Computed values

With r²SCAN, we obtain for the Pd₃SiY₄ (001) surface (space group Pmm2) (outermost layer Y, subsurface Pd, Pd, Y, Y and Pd) a work function Φ of 2.99 eV.
With r²SCAN, we obtain for the Ca₂FeO₆Rh (010) surface (space group P1̄) (outermost layer O (out of CaO₂), subsurface Rh) a work function Φ of 5.47 eV.
Calculations on the C₅CrTi₄ (101̄1) surface (space group R3̄m) (outermost layer a half layer of C, subsurface Ti, C, Ti, C and Cr) with r²SCAN yield a work function Φ of 3.68 eV.
Calculations on the monoclinic C₅Nb₆ (131) surface (outermost layer C5Nb6, subsurface C5Nb6) with r²SCAN yield a work function Φ of 3.66 eV.
With r²SCAN, we obtain for the B₂Cr₃ (100) surface (space group P4/mbm) (outermost layer a half layer of Cr, subsurface B) a work function Φ of 4.48 eV.
Calculations on the (111) surface of Co21Ge2B6 (space group Fm-3m) (ending in 3 Co over 3 Co and 3 B) with r²SCAN yield a work function Φ of 4.40 eV.
With r²SCAN, we obtain for the full-Heusler AlMnNi₂ (111) surface (outermost layer a half layer of Mn, subsurface Ni) a work function Φ of 3.90 eV.
With r²SCAN, we obtain for the (101) surface of Ba3InGaSn2 (space group Imm2) (ending in Ba over Sn, Ba, Sn, Ba and Ga) a work function Φ of 2.31 eV.
Calculations on the AlAuPt₂ (100) surface (space group P4/mmm) (outermost layer a half layer of Pt, subsurface AuAl) with r²SCAN yield a work function Φ of 4.77 eV.
With r²SCAN, we obtain for the GaRh₄Sb₃Sr₂ (101) surface (space group P4̄m2) (outermost layer 2 Sr, subsurface RhSb) a work function Φ of 2.16 eV.
With r²SCAN, we obtain for the Al₈Mn₄Sc (100) surface (space group I4/mmm) (outermost layer Al, subsurface Al and 4 Mn) a work function Φ of 4.48 eV.
With r²SCAN, we obtain for the Al₄NiPt₃Sr₂ (001) surface (space group P4̄m2) (outermost layer Sr, subsurface Pt) a work function Φ of 2.08 eV.